First-principles data

ZnGaPO₄F₂ in Pna2₁ by DFT-HSE06 => cell volume per atom 10.5 Å³/atom